First-principles data

| Crystal | System | Method | Remark | Initial-state Ga 1s binding-energy shift (relative to its element's mean in the defect-free film) [eV] | Initial-state Ga 1s binding-energy shift (relative to the same atom without the defect) [eV] |
|---|---|---|---|---|---|
| low-density amorphous InGaZnO4 (4.75 g/cm³) | Ga atom (bonded to 4 O; 3.53 Å from the defect) at an O vacancy holding one H (charge +1; as H on metal; the missing O was bonded to 2 In and 1 Ga; nearest metals Ga at 1.8 Å, In at 2.3 Å, In at 2.7 Å, Zn at 3.2 Å and In at 3.5 Å) | r²SCAN | not checked against measurements; a learned potential made the glass; without the cell's charged background, about 0.2 eV higher per unit of positive charge; with the core hole its sign may differ | -0.07 | 0.16 |